Task: estimate the DFT (PBEsol) result for a neutral strontium-on-calcium antisite defect in Sr2CaCu2 (space group P4/mbm) (30-atom supercell).
Answer: density of states within about 0.4 eV of the Fermi level 0.635 states/eV per atom

Q: What does DFT (PBEsol) give for a scandium-for-vanadium substitution (site 2 of 2) in WV2IrO8 (space group Imm2) (1 of 6 replaced)?
A: The density of states within about 0.4 eV of the Fermi level is 0.361 states/eV per atom, the spin polarisation near the Fermi level is 59.64 %, the net spin moment of the cell is 5.508 μB and the largest spin moment on one atom is 1.075 μB.

Q: What does DFT (PBEsol) give for an aluminum-for-chromium substitution in rock-salt CrN (Al doping level: 6.25%) (remark: not the ground state)?
A: The density of states within about 0.4 eV of the Fermi level is 0.929 states/eV per atom, the spin polarisation near the Fermi level is 49.99 %, the net spin moment of the cell is 28.6 μB and the largest spin moment on one atom is 1.783 μB.

Q: What does r2SCAN meta-GGA give for a neutral germanium vacancy (site 1 of 3) in Pd4PtNiGe3 (space group P1) (27-atom supercell)?
A: The density of states within about 0.4 eV of the Fermi level is 0.384 states/eV per atom.

Q: What does r2SCAN meta-GGA give for Y2Au3Al4Sn (space group C222)?
A: The density of states within about 0.4 eV of the Fermi level is 0.288 states/eV per atom.

Q: What does r2SCAN+SOC give for a zirconium-for-yttrium substitution in YPtSi (space group Pnma) (1 of 8 replaced)?
A: The density of states within about 0.4 eV of the Fermi level is 0.365 states/eV per atom.

Task: estimate the DFT-LDA result for a neutral iridium vacancy (14-fold site) in Mg2Ir5AlB2 (space group P4/mbm) (40-atom supercell).
Answer: density of states within about 0.4 eV of the Fermi level 0.288 states/eV per atom

Task: estimate the r2SCAN meta-GGA result for a neutral silver vacancy in Y4Ag (space group I4/m) (25-atom supercell).
Answer: density of states within about 0.4 eV of the Fermi level 1.320 states/eV per atom

Q: What does r2SCAN meta-GGA give for a gallium-for-indium substitution in AuIn2 (space group Fm-3m) (1 of 16 replaced) (remark: doubtful)?
A: The density of states within about 0.4 eV of the Fermi level is 0.301 states/eV per atom.

Q: What does DFT (PBEsol) give for Tl2VClF5 (space group I4mm)?
A: The density of states within about 0.4 eV of the Fermi level is 0.421 states/eV per atom, the spin polarisation near the Fermi level is 98.67 % and the largest spin moment on one atom is 0.949 μB.

Task: estimate the optB86b-vdW result for a neutral germanium-on-indium antisite defect in InNiGe (space group F-43m) (24-atom supercell).
Answer: density of states within about 0.4 eV of the Fermi level 0.384 states/eV per atom

Task: estimate the TASK result for a neutral Y-on-Al antisite in MgY2Al (space group P4/mmm) (32-atom cell).
Answer: density of states within about 0.4 eV of the Fermi level 0.658 states/eV per atom

Q: What does DFT-LDA give for a neutral calcium self-interstitial in Ca3IrSn3 (space group P-1) (28-atom supercell)?
A: The density of states within about 0.4 eV of the Fermi level is 0.414 states/eV per atom.

Q: What does HSE06 hybrid DFT give for La2Rh5B4 (space group Fmmm)?
A: The density of states within about 0.4 eV of the Fermi level is 0.255 states/eV per atom.

Task: estimate the r2SCAN meta-GGA result for a molybdenum-for-aluminum substitution in B2 RuAl (1 of 16 replaced).
Answer: density of states within about 0.4 eV of the Fermi level 0.678 states/eV per atom

Task: estimate the r2SCAN meta-GGA result for a tellurium-for-selenium substitution (next to 2 Cu and 2 Ge) in orthorhombic Cu2GeSe3 (space group Imm2) (1 of 15 replaced).
Answer: density of states within about 0.4 eV of the Fermi level 0.160 states/eV per atom

Task: estimate the DFT-LDA result for Pb substituting for Al in Fe3Al (space group Fm-3m) (25% Pb).
Answer: density of states within about 0.4 eV of the Fermi level 0.972 states/eV per atom, spin polarisation near the Fermi level -18.71 %, net spin moment of the cell 22.55 μB and largest spin moment on one atom 2.452 μB

Q: What does DFT (PBEsol) give for a lead-for-indium substitution in Ir5In2Sn5 (space group I4mm) (1 of 6 replaced) (remark: doubtful: the average over energy may be far from the value at the Fermi level itself, and can even change the other way)?
A: The density of states within about 0.4 eV of the Fermi level is 0.417 states/eV per atom.

Task: estimate the r2SCAN+D3(BJ) result for a neutral O interstitial in Hf2Zr2TaS10 (space group P-3m1) (45-atom cell).
Answer: density of states within about 0.4 eV of the Fermi level 0.198 states/eV per atom

Q: What does TM give for a neutral Al-on-Y antisite in YCuZnAl2 (space group I4mm) (25-atom cell) (remark: doubtful: the average over energy may be far from the value at the Fermi level itself, and can even change the other way)?
A: The density of states within about 0.4 eV of the Fermi level is 0.370 states/eV per atom.

Task: estimate the DFT (PBEsol) result for a neutral Rh vacancy in FeRhNi2 (space group I4/mmm) (36-atom cell).
Answer: density of states within about 0.4 eV of the Fermi level 1.048 states/eV per atom, spin polarisation near the Fermi level -20.52 %, net spin moment of the cell 43.28 μB and largest spin moment on one atom 2.955 μB

Task: estimate the HSE06 hybrid DFT result for a vanadium-for-hafnium substitution (site 1 of 2) in Hf4Zr2C5 (space group R-3m) (1 of 12 replaced).
Answer: density of states within about 0.4 eV of the Fermi level 0.332 states/eV per atom

Q: What does mBEEF give for a calcium-for-barium substitution (site 1 of 2) in Ba4La3YTe8 (space group R-3m) (1 of 8 replaced)?
A: The density of states within about 0.4 eV of the Fermi level is 0.618 states/eV per atom.

Q: What does HSE03 give for a cadmium-for-aluminum substitution in Ba2CaPt7Al2 (space group C2/m) (1 of 6 replaced)?
A: The density of states within about 0.4 eV of the Fermi level is 0.329 states/eV per atom.

Q: What does r2SCAN+D3(BJ)-ATM give for F substituting for O (site 1 of 2) in 6H-BaRuO3 (space group P63/mmc) (1 in 18)?
A: The density of states within about 0.4 eV of the Fermi level is 0.624 states/eV per atom.

Task: estimate the MS1 result for an iron-for-cobalt substitution in Hf3Co2Zn3 (space group P31m) (1 of 6 replaced).
Answer: density of states within about 0.4 eV of the Fermi level 0.655 states/eV per atom

Q: What does HSE06 hybrid DFT give for a neutral tantalum-on-copper antisite defect in TaCuGe (space group Pnma) (24-atom supercell)?
A: The density of states within about 0.4 eV of the Fermi level is 0.279 states/eV per atom.

Task: estimate the optB88-vdW result for a neutral arsenic vacancy in La8PtAs3Te4 (space group R-3m) (32-atom supercell).
Answer: density of states within about 0.4 eV of the Fermi level 0.645 states/eV per atom

Q: What does DFT-LDA give for Au substituting for Pd (site 1 of 4) in Hf2Pd9Sn (space group P4/mmm) (1 in 18)?
A: The density of states within about 0.4 eV of the Fermi level is 0.248 states/eV per atom.

Q: What does DFT (PBEsol) give for a gold-for-silicon substitution in Hf2Si (space group I4/mcm) (1 of 8 replaced)?
A: The density of states within about 0.4 eV of the Fermi level is 0.639 states/eV per atom.

Task: estimate the DFT (PBEsol) result for Hg substituting for Ga in MnFeNiGa (space group F-43m) (1 in 8) (remark: doubtful).
Answer: density of states within about 0.4 eV of the Fermi level 0.788 states/eV per atom, spin polarisation near the Fermi level 50.32 % and net spin moment of the cell 31.36 μB

Q: What does rev-vdW-DF2 give for Ru2Cu7Al3 (space group P3m1)?
A: The density of states within about 0.4 eV of the Fermi level is 0.504 states/eV per atom.